The (V_Ga–H_i) defect complex in β-Ga2O3 (charge -2, at a 4-fold site of Ga, 4-fold site of Ga and a 4-fold site of Ga, C1 symmetry) was studied in r2SCAN, where its length of the defect's H-O bond equals 0.972 angstrom, its H...O separation between the hydrogen of the defect and the closest acceptor it points towards equals 2.086 angstrom and its total magnetic moment (spin contribution) equals 0 μ_B.

The (Al_Hf–H_i) defect complex in monoclinic HfO2 (charge state 0, C1 symmetry) was studied in r2SCAN, where its length of the defect's H-O bond equals 0.972 angstrom, its H...O separation between the hydrogen of the defect and the closest acceptor it points towards equals 2.061 angstrom, its average Al–O bond length over 3 bonds to the defect Al equals 1.898 angstrom and its total magnetic moment (spin contribution) equals 0 μ_B.